Calculated properties

* breaking of the Si-O bond in a cluster model of SiO2, Si(OSiH3)F2-OSiH3, on reaction with H3PO4 in the aqueous phase, explicit solvation by 6 further H2O, 1 mol dm⁻³ etchant, by an associative mechanism: PBE0-D3(BJ)/SMD//B3LYP-D4 (remark: this method missed its lab check) Gibbs free energy of the reactant complex relative to the separated reactants at 25 °C 31.8 kJ mol⁻¹, Gibbs free energy of the first transition state (Si-O bond formation and 2 H transfers) relative to the separated reactants at 25 °C 56.0 kJ mol⁻¹, Gibbs free energy of the first intermediate (adduct) relative to the separated reactants at 25 °C 38.3 kJ mol⁻¹, ΔG‡ of TS2 (3 H transfers) measured from the separated reactants at 25 °C 60.3 kJ mol⁻¹, Gibbs energy ΔG of the 2nd intermediate (addition complex) relative to the infinitely separated reactants at 25 °C 64.8 kJ mol⁻¹, free energy of the third transition state (Si-O bond breaking) with respect to the isolated reactants at 25 °C 69.1 kJ mol⁻¹
* Zr silicate Zr-O scission by H2O2(aq) (cluster model Zr(OH)3-OSi(OH)3, no O-O scission), 3 additional explicit water molecules, 1 M etchant, pathway in which the metal first binds the incoming group: ωB97M-V/SMD//B3LYP-D4 (remark: this method missed its lab check; includes the metal's uptake of water; the metal may hold too few waters; forms with a further bridge, which can be much lower, were left out) Gibbs free energy of the reactant complex relative to the separated reactants at 25 °C -35.3 kJ mol⁻¹, relative free energy of TS3 (2 H transfers, 25 °C, isolated reactants = 0) -26.1 kJ mol⁻¹
* reaction of the NH2O⁻ ion with GeH2(SiH3)-H (a cluster model of SiGe) in water that breaks the Ge-H bond, explicit solvation by 3 further H2O, 1 mol dm⁻³ etchant, by an associative mechanism: ωB97M-V/C-PCM//B3LYP-D4 (remark: this method missed its lab check) Gibbs free energy of the reactant complex relative to the separated reactants at 25 °C 37.8 kJ mol⁻¹, Gibbs free energy of the intermediate (adduct) relative to the separated reactants at 25 °C 78.4 kJ mol⁻¹, ΔG‡ of TS2 (Ge–H scission with H transfer, 25 °C) measured from the separated reactants 118.2 kJ mol⁻¹, ΔG(separated reactants → product complex) at 25 °C 19.3 kJ mol⁻¹
* aqueous cleavage of the Si-N bond of SiCl(OH)2-NHSiH3 (a cluster model of nitride with leftover Cl) by F⁻, explicit solvation by 3 further H2O, 1 mol dm⁻³ etchant, by an associative mechanism: r2SCAN-D4/SMD//B3LYP-D4 (remark: this method missed its lab check) Gibbs free energy of the reactant complex relative to the separated reactants at 25 °C 0.8 kJ mol⁻¹, Gibbs free energy of the first intermediate (adduct) relative to the separated reactants at 25 °C -16.9 kJ mol⁻¹, G(TS2) − G(separated reactants) for H transfer at 25 °C 44.6 kJ mol⁻¹, Gibbs energy ΔG of the 2nd intermediate (addition complex) relative to the infinitely separated reactants at 25 °C 39.6 kJ mol⁻¹, free energy of the third transition state (Si-N bond breaking) with respect to the isolated reactants at 25 °C 45.8 kJ mol⁻¹
* aqueous oxidation of the Si-Si bond of Si(NH2)3-SiH3 (a cluster model of silicon-rich nitride) by HO2⁻, stepwise oxidation mechanism, 3 additional explicit waters, etchant concentration 1 mol/L: LC-ωPBE-D3(BJ)/SMD//B3LYP-D4 (remark: this method missed its lab check) Gibbs free energy of the reactant complex relative to the separated reactants at 25 °C 19.9 kJ mol⁻¹, ΔG‡(TS1) vs. separated reactants (Si–O formation, 25 °C) 41.9 kJ mol⁻¹, Gibbs free energy of the intermediate (adduct) relative to the separated reactants at 25 °C 29.0 kJ mol⁻¹, TS2 free energy at 25 °C referenced to infinitely separated reactants (Si-O bond making, Si-Si and O-O bond breaking) 50.2 kJ mol⁻¹, ΔG(separated reactants → product complex) at 25 °C -532.7 kJ mol⁻¹
* the aqueous cleavage of the Ge-Ge bond of Ge(GeH3)(OH)2-GeH3 (a cluster model of germanium) by HF, 2 further explicit waters, etchant at 1 mol/L, direct path with no adduct: PBE0-D3(BJ)/SMD//B3LYP-D4 (remark: this method missed its lab check) Gibbs free energy of the reactant complex relative to the separated reactants at 25 °C 13.4 kJ mol⁻¹, Gibbs free energy of TS1 relative to the separated reactants (Ge-F formation, Ge-Ge cleavage, 2 H transfers) at 25 °C 139.3 kJ mol⁻¹, free energy at 25 °C of the bond-cleaved intermediate with a new group on the centre, relative to the isolated reactants 125.7 kJ mol⁻¹, ΔG(separated reactants → product complex) at 25 °C 9.3 kJ mol⁻¹
* the aqueous cleavage of the Si-O bond of SiH(GeH3)2-OH (a cluster model of SiGe) by HF with H3O⁺, 3 further explicit waters, etchant at 1 mol/L, its parts already together, associative path: PBE0-D3(BJ)/SMD//B3LYP-D4 (remark: this method missed its lab check) Gibbs free energy of the reactant complex relative to the separated reactants at 25 °C 12.5 kJ mol⁻¹, Gibbs free energy of the first transition state (Si-F bond formation and 3 H transfers) relative to the separated reactants at 25 °C 47.6 kJ mol⁻¹, Gibbs free energy of the intermediate (adduct) relative to the separated reactants at 25 °C 22.6 kJ mol⁻¹, ΔG(separated reactants → product complex) at 25 °C 8.5 kJ mol⁻¹
* Si-C scission in SiF3-CH2NH2 by H3O⁺-mediated hydrolysis in water, modelling a low-k film before or after plasma exposure, explicit solvation by 3 further H2O, 1 mol dm⁻³ etchant, by an associative mechanism: ωB97M-V/SMD//B3LYP-D4 (remark: this method missed its lab check) Gibbs free energy of the reactant complex relative to the separated reactants at 25 °C -14.8 kJ mol⁻¹, Gibbs energy of the first transition state relative to the separated reactants (2 Si-O bonds form, 25 °C) 0.3 kJ/mol, Gibbs free energy of the intermediate (adduct) relative to the separated reactants at 25 °C -34.4 kJ mol⁻¹, Gibbs energy at 25 °C of the second transition state, where the Si–C bond is cleaved and hydrogen is transferred, referenced to infinitely separated reactants 84.4 kJ mol⁻¹, ΔG(separated reactants → product complex) at 25 °C -138.7 kJ mol⁻¹
* breaking of the silicon-silicon bond in SiF3-SiH2SiH3 (a molecular model of silicon) by the HF2⁻ ion in water, explicit solvation by 3 further H2O, 1 mol dm⁻³ etchant, by an associative mechanism: PBE0-D3(BJ)/SMD//B3LYP-D4 (remark: this method missed its lab check) Gibbs free energy of the reactant complex relative to the separated reactants at 25 °C 26.8 kJ mol⁻¹, Gibbs free energy of the first intermediate (adduct) relative to the separated reactants at 25 °C -12.3 kJ mol⁻¹, ΔG‡ of TS2 (Si–F bond making with H transfer, 25 °C) measured from the separated reactants 14.3 kJ mol⁻¹, Gibbs energy ΔG of the 2nd intermediate (addition complex) relative to the infinitely separated reactants at 25 °C 0.0 kJ mol⁻¹, Gibbs energy of the third transition state relative to the separated reactants (Si-Si breaks and H transfer, 25 °C) 47.7 kJ/mol, ΔG(separated reactants → product complex) at 25 °C -119.0 kJ mol⁻¹
* H3O⁺-assisted Si–N scission of Si(OSiH3)(NH2)2-NHSiH3 (SiON cluster model) by H3PO4 in water, 3 extra explicit H2O, [preassociated etchant] = 1 M, associative mechanism: PBE0-D3(BJ)/SMD//B3LYP-D4 (remark: this method missed its lab check) Gibbs free energy of the reactant complex relative to the separated reactants at 25 °C -23.2 kJ mol⁻¹, ΔG‡(TS1) vs. separated reactants (Si–O formation, 25 °C) -11.8 kJ mol⁻¹, Gibbs free energy of the first intermediate (adduct) relative to the separated reactants at 25 °C -77.1 kJ mol⁻¹, Gibbs free energy of TS2 (Si–O bond formation) relative to the separated reactants at 25 °C -38.3 kJ mol⁻¹, Gibbs energy ΔG of the 2nd intermediate (addition complex) relative to the infinitely separated reactants at 25 °C -64.1 kJ mol⁻¹, ΔG(separated reactants → H-transfer TS3) at 25 °C -63.2 kJ mol⁻¹
* aqueous cleavage of the Ge-Ge bond of GeH3-GeH3 (a cluster model of germanium) by OH⁻ with N(CH3)4⁺, 3 additional explicit water molecules, 1 M preassociated etchant, direct pathway without adduct formation: r2SCAN-D4/SMD//B3LYP-D4 (remark: this method missed its lab check) Gibbs free energy of the reactant complex relative to the separated reactants at 25 °C 24.8 kJ mol⁻¹, free energy of the first transition state (Ge–O bond formation, Ge–Ge bond breaking and hydrogen transfer) with respect to the isolated reactants at 25 °C 89.5 kJ mol⁻¹, free energy at 25 °C of the bond-cleaved intermediate with a new group on the centre, relative to the isolated reactants 74.8 kJ mol⁻¹, ΔG(separated reactants → product complex) at 25 °C 29.3 kJ mol⁻¹
* the aqueous oxidation of the Si-Ge bond of SiH(GeH3)2-GeH3 (a cluster model of SiGe) by H2SO5, 3 further explicit waters, etchant at 1 mol/L, its parts already together, one-step oxidation: LC-ωPBE-D3(BJ)/SMD//B3LYP-D4 (remark: this method missed its lab check) Gibbs free energy of the reactant complex relative to the separated reactants at 25 °C 31.6 kJ mol⁻¹, Gibbs free energy of activation from the separated reactants, Si–O and Ge–O forming, Si–Ge and O–O breaking, 2 H transferred, T = 25 °C 159.2 kJ mol⁻¹, ΔG(separated reactants → product complex) at 25 °C -398.2 kJ mol⁻¹
* breaking of the Si-O bond in a cluster model of SiO2, SiF3-OSiH3, on reaction with HF in the aqueous phase, explicit solvation by 4 further H2O, 1 mol dm⁻³ etchant, by an associative mechanism: PBE0-D3(BJ)/SMD//B3LYP-D4 (remark: this method missed its lab check) Gibbs free energy of the reactant complex relative to the separated reactants at 25 °C 25.7 kJ mol⁻¹, Gibbs free energy of the first intermediate (adduct) relative to the separated reactants at 25 °C -0.5 kJ mol⁻¹, Gibbs free energy of TS2 (Si–O bond formation) relative to the separated reactants at 25 °C 21.3 kJ mol⁻¹, Gibbs energy ΔG of the 2nd intermediate (addition complex) relative to the infinitely separated reactants at 25 °C 15.5 kJ mol⁻¹, free energy of adduct intermediate IM3 with respect to the isolated reactants at 25 °C 5.6 kJ mol⁻¹, ΔG(TS4) vs. separated reactants (Si–O cleavage, 25 °C) 26.6 kJ mol⁻¹
* breaking of the Al-As bond in a cluster model of AlAs, AlCl2(H2O)-AsH2, on reaction with HF in the aqueous phase, microsolvated by 3 additional H2O, c(etchant) = 1 mol/L, direct path without an adduct: LC-ωPBE-D3(BJ)/SMD//B3LYP-D4 (remark: this method missed its lab check; includes the metal's uptake of water; the metal may hold too few waters) Gibbs free energy of the reactant complex relative to the separated reactants at 25 °C -3.3 kJ mol⁻¹, free energy of activation for step 1 (hydrogen transfer) relative to the separate reactants at 25 °C 11.2 kJ mol⁻¹, G(intermediate) − G(separated reactants) at 25 °C (bond intact, no new metal-bound group other than water) -68.6 kJ mol⁻¹, Gibbs energy of the second transition state relative to the separated reactants (Al-F forms, Al-As breaks and 2 H transfers, 25 °C) -4.1 kJ/mol, ΔG(separated reactants → product complex) at 25 °C -107.8 kJ mol⁻¹
* the aqueous cleavage of the B-O bond of B(OH)F-OSi(OH)3 (a cluster model of borosilicate glass) by HF with HCl, 3 further explicit waters, etchant at 1 mol/L, its parts already together, associative path: PBE0-D3(BJ)/SMD//B3LYP-D4 (remark: this method missed its lab check) Gibbs free energy of the reactant complex relative to the separated reactants at 25 °C 9.8 kJ mol⁻¹, relative Gibbs energy of TS1 (B-F bond forming and H transfer, 25 °C, separated reactants taken as zero) 31.6 kJ mol⁻¹, Gibbs free energy of the first intermediate (adduct) relative to the separated reactants at 25 °C -2.8 kJ mol⁻¹, Gibbs energy ΔG of the 2nd intermediate (addition complex) relative to the infinitely separated reactants at 25 °C -5.4 kJ mol⁻¹, ΔG(separated reactants → product complex) at 25 °C -4.3 kJ mol⁻¹
* cleavage of the Si-H bond of SiH2(CH3)-H (a cluster model of hydrogen-rich SiC or SiCO) by OH⁻ in aqueous solution, explicit solvation by 3 further H2O, 1 mol dm⁻³ etchant, by an associative mechanism: ωB97M-V/SMD//B3LYP-D4 (remark: this method missed its lab check) Gibbs free energy of the reactant complex relative to the separated reactants at 25 °C 27.3 kJ mol⁻¹, ΔG‡(TS1) vs. separated reactants (Si–O formation, 25 °C) 56.2 kJ mol⁻¹, Gibbs free energy of the first intermediate (adduct) relative to the separated reactants at 25 °C 49.7 kJ mol⁻¹, ΔG_TS2 relative to the free reactants (Si-H breaking, T = 25 °C) 63.6 kJ mol⁻¹, second-intermediate free energy referenced to the free reactants (bond broken, entering group bonded to the centre, 25 °C) 39.4 kJ mol⁻¹, ΔG(separated reactants → H-transfer TS3) at 25 °C 39.4 kJ mol⁻¹
* acid hydrolysis of the Si–N bond in the silicon nitride cluster model SiF3-NHSiH3 by H3O⁺ in aqueous solution, with 1 more explicit water and 1 M etchant, adduct-forming associative path: DLPNO-CCSD(T)/CBS//B3LYP-D4 plus ωB97M-V/SMD solvation (remark: this method missed its lab check; with so few waters the separated reactants lie too high, so the etchant seems too reactive) Gibbs free energy of the reactant complex relative to the separated reactants at 25 °C 34.2 kJ mol⁻¹, ΔG‡(TS1) vs. separated reactants (Si–O formation, 25 °C) 51.8 kJ mol⁻¹, Gibbs free energy of the first intermediate (adduct) relative to the separated reactants at 25 °C 8.3 kJ mol⁻¹, G(TS2) − G(separated reactants) for H transfer at 25 °C 34.6 kJ mol⁻¹, Gibbs energy ΔG of the 2nd intermediate (addition complex) relative to the infinitely separated reactants at 25 °C 15.5 kJ mol⁻¹, relative Gibbs energy of transition state 3 (Si-N cleavage and 2 H transfers, separated reactants = 0, 25 °C) 40.2 kJ mol⁻¹
* Zr(OH)3–OZr(OH)3 + H3O⁺(aq) (Zr–O acid hydrolysis, ZrO2 cluster model), 1 M etchant, +4 explicit H2O, hydrolytic cleavage: LC-ωPBE-D3(BJ)/SMD//B3LYP-D4 (remark: this method missed its lab check; includes the metal's uptake of water; the metal may hold too few waters; forms with a further bridge, which can be much lower, were left out) Gibbs free energy of the reactant complex relative to the separated reactants at 25 °C -124.5 kJ mol⁻¹, free energy change from the separate reactants to the Zr-O bond-breaking transition state at 25 °C -71.2 kJ mol⁻¹, ΔG(separated reactants → product complex) at 25 °C -106.4 kJ mol⁻¹
* aqueous cleavage of the Ti-N bond of Ti(OH)3-NHTi(OH)3 (a cluster model of the oxidised surface of a nitride of Ti) by NH2OH (by its O), 3 additional explicit water molecules, 1 M etchant, pathway in which the metal first binds the incoming group: r2SCAN-D4/SMD//B3LYP-D4 (remark: this method missed its lab check; includes the metal's uptake of water; the metal may hold too few waters; forms with a further bridge, which can be much lower, were left out) Gibbs free energy of the reactant complex relative to the separated reactants at 25 °C -35.9 kJ mol⁻¹, relative Gibbs energy of TS1 (Ti-O bond forming and H transfer, 25 °C, separated reactants taken as zero) -32.7 kJ mol⁻¹, relative free energy of the pre-cleavage intermediate carrying a new non-aqua ligand on the metal (25 °C, sum of isolated reactants set to zero) -42.9 kJ mol⁻¹
* the aqueous oxidation of the Ge-Ge bond of Ge(GeH3)2(OH)-GeH3 (a cluster model of germanium) by H2O2 with HCl, 3 further explicit waters, etchant at 1 mol/L, its parts already together, one-step oxidation: PBE0-D3(BJ)/SMD//B3LYP-D4 (remark: this method missed its lab check) Gibbs free energy of the reactant complex relative to the separated reactants at 25 °C -1.5 kJ mol⁻¹, TS free energy vs. isolated reactants (2 new Ge-O bonds, Ge-Ge and O-O cleaved) at 25 °C 127.3 kJ mol⁻¹, ΔG(separated reactants → product complex) at 25 °C -351.4 kJ mol⁻¹
* aqueous oxidation of the Si-H bond of Si-H on the dimer of a nine-atom cage cut from Si(100) and capped with H (a cluster model of silicon) by H2O2 with NH3, 3 more explicit waters, c(etchant) = 1 mol/L, etchant preassembled, oxidation in multiple steps: r2SCAN-D4/SMD//B3LYP-D4 (remark: this method missed its lab check) Gibbs free energy of the reactant complex relative to the separated reactants at 25 °C 29.1 kJ mol⁻¹, ΔG‡(TS1) vs. separated reactants (Si–O formation, 25 °C) 61.9 kJ mol⁻¹, Gibbs free energy of the intermediate (adduct) relative to the separated reactants at 25 °C 50.1 kJ mol⁻¹, relative Gibbs energy of TS2 at 25 °C (forming H–O, breaking Si–H and O–O, separated reactants = 0) 64.5 kJ mol⁻¹, ΔG(separated reactants → product complex) at 25 °C -385.8 kJ mol⁻¹
* TaO(OH)2-NHTaO(OH)2 + H3PO4 reaction in water (Ta–N cleavage, cluster model of an oxidized Ta nitride surface), 3 additional explicit water molecules, 1 M etchant, pathway in which the metal first binds the incoming group: r2SCAN-D4/SMD//B3LYP-D4 (remark: this method missed its lab check; includes the metal's uptake of water; the metal may hold too few waters; forms with a further bridge, which can be much lower, were left out) Gibbs free energy of the reactant complex relative to the separated reactants at 25 °C -109.8 kJ mol⁻¹, ΔG‡(TS1) vs. separated reactants (Ta–O formation, 25 °C) -99.8 kJ mol⁻¹, ΔG(INT1) at 25 °C relative to separated reactants (scissile bond intact, incoming non-water ligand coordinated to the metal) -144.8 kJ mol⁻¹, Gibbs free energy of TS2 (Ta–O bond formation) relative to the separated reactants at 25 °C -121.6 kJ mol⁻¹, relative Gibbs energy ΔG of INT2 (bond uncleaved, incoming non-water group bound to the metal, 25 °C, separated reactants as zero) -150.6 kJ mol⁻¹, ΔG(separated reactants → product complex) at 25 °C -189.8 kJ mol⁻¹
* aqueous cleavage of the Si-O bond of Si(C(CH3)3)(OH)2-OSiH3 (a cluster model of a low-k film or a silane's monolayer) by water (helped by H3PO4), explicit solvation by 3 further H2O, 1 mol dm⁻³ etchant, by an associative mechanism: ωB97M-V/SMD//B3LYP-D4 (remark: this method missed its lab check) Gibbs free energy of the reactant complex relative to the separated reactants at 25 °C 10.8 kJ mol⁻¹, Gibbs free energy of the intermediate (adduct) relative to the separated reactants at 25 °C 115.0 kJ mol⁻¹, ΔG(separated reactants → product complex) at 25 °C 35.7 kJ mol⁻¹
* Ge–Si bond-breaking reaction in the etching of SiGe by aqueous OH⁻ with N(CH3)4⁺, modeled by the GeH(SiH3)(OH)-SiH3 cluster, 3 additional explicit water molecules, 1 M preassociated etchant, direct pathway without adduct formation: LC-ωPBE-D3(BJ)/SMD//B3LYP-D4 (remark: this method missed its lab check) Gibbs free energy of the reactant complex relative to the separated reactants at 25 °C 5.0 kJ mol⁻¹, free energy of activation for step 1 (Ge-Si bond rupture with Ge-O bond formation) relative to the separate reactants at 25 °C 95.7 kJ mol⁻¹, free energy at 25 °C of the bond-cleaved intermediate with a new group on the centre, relative to the isolated reactants 78.8 kJ mol⁻¹, G(TS2) − G(separated reactants) for H transfer at 25 °C 88.5 kJ mol⁻¹, ΔG(separated reactants → product complex) at 25 °C -0.6 kJ mol⁻¹